DFT results

- Se for Si in the film (site 11, with 7 Ti and 2 Si as neighbours) at a contact of amorphous Ti0.50Si0.50 on Si, sample 28: PET-MAD (a learned potential, unrelaxed) energy of segregation from the bulk -0.708 eV
- carbon dopant occupying germanium site 1, surrounded by 4 Ti, 2 Ge and 1 Si, in the film of an a-Ti0.50(Si,Ge)0.50-on-Si0.5Ge0.5 contact (sample 22): PET-MAD (a learned potential, unrelaxed) energy of segregation from the bulk -0.338 eV
- Ga for Ge in plane 4 (site 3, with 1 Ge and 3 Si as neighbours) at a contact of amorphous Ti0.50(Si,Ge)0.50 on Si0.5Ge0.5, sample 2: r²SCAN (VASP, relaxed) energy of segregation from the bulk -0.391 eV, change in electron Schottky barrier height 0.565 eV, ΔV on dopant incorporation -4.47 Å^3
- B in a void of the film (site 3, with 1 Ti and 3 Si as neighbours) at a contact of amorphous Ti0.50Si0.50 on Si, sample 1: HSE06 with spin–orbit coupling energy of segregation from the bulk -0.963 eV, change in electron Schottky barrier height -0.0328 eV
- Sb_Ge at the a-Ti0.50Ge0.50/Ge contact (plane 4, site 1, 4 Ge neighbours, sample 1): r²SCAN (VASP, relaxed, k points: 4, spin orbit: False) energy of segregation from the bulk -0.317 eV, change in electron Schottky barrier height -0.550 eV, ΔV on dopant incorporation 9.12 Å^3
- Si-site Sn at the junction of amorphous Ti0.50Si0.50 with Si (sample no. 23, layer 2, site no. 3, local environment: 2 Ti, 3 Si): HSE06 with spin–orbit coupling energy of segregation from the bulk -0.187 eV, change in electron Schottky barrier height -0.0923 eV
- a-Ti0.33(Si,Ge)0.67/Si0.5Ge0.5 junction (sample 3) with one Ge atom of the amorphous film (site 3, next to 4 Ti and 2 Si) replaced by As: PET-MAD (a learned potential, unrelaxed) energy of segregation from the bulk -0.773 eV
- Si0.5Ge0.5 contacted by amorphous Ti0.50(Si,Ge)0.50 (sample 2) with Sb in place of Ge at site 3 of plane 4 (neighboring atoms: 1 Ge, 3 Si): HSE06 with spin–orbit coupling energy of segregation from the bulk -0.393 eV, change in electron Schottky barrier height -0.523 eV
- phosphorus dopant replacing silicon at film site 1, next to 1 Ni and 3 Si atoms, in sample 3 of an amorphous Ni0.50Si0.50 contact to silicon: r²SCAN (VASP, relaxed) energy of segregation from the bulk -0.901 eV, change in electron Schottky barrier height -0.091 eV, ΔV on dopant incorporation 0.730 Å^3
- As_Si at the a-Pt0.50Si0.50/Si contact (plane 4, site 1, 4 Si neighbours, sample 3): r²SCAN (VASP, relaxed) energy of segregation from the bulk -0.691 eV, change in electron Schottky barrier height -0.911 eV, ΔV on dopant incorporation 2.75 Å^3
- Se_Ge in the film at the a-Ti0.50(Si,Ge)0.50/Si0.5Ge0.5 interface (wide sample 2, site 16, coordinated by 8 Ti): PET-MAD (a learned potential, unrelaxed) energy of segregation from the bulk -2.54 eV
- Ga for Si in plane 4 (site 4, with 4 Si as neighbours) at a contact of amorphous Ti0.33Si0.67 on Si, sample 1: PET-MAD (a learned potential, unrelaxed) energy of segregation from the bulk -0.0273 eV
- substitutional S on Si site 12 (7 Ti neighbors) in the amorphous Ti0.50Si0.50 contact film on Si (sample 13): r²SCAN (VASP, relaxed) energy of segregation from the bulk -2.85 eV, change in electron Schottky barrier height 0.0617 eV, ΔV on dopant incorporation 1.26 Å^3
- In dopant occupying Si site 1 in layer 3 of an amorphous Ti0.50(Si,Ge)0.50 contact to Si0.5Ge0.5 (3 Ge and 1 Si nearest neighbors, sample 4): HSE06 with spin–orbit coupling energy of segregation from the bulk -0.847 eV, change in electron Schottky barrier height 0.260 eV
- P_Si at the a-Ti0.50Si0.50/Si contact (plane 5, site 1, 4 Si neighbours, sample 10): r²SCAN (VASP, relaxed) energy of segregation from the bulk -0.138 eV, change in electron Schottky barrier height -0.681 eV, ΔV on dopant incorporation -1.14 Å^3
- sulfur impurity occupying germanium site 4 in plane 2, surrounded by 2 Ge and 2 Si, at an amorphous Ti0.50(Si,Ge)0.50 contact on Si0.5Ge0.5 (wide sample 2): PET-MAD (a learned potential, unrelaxed) energy of segregation from the bulk -1.23 eV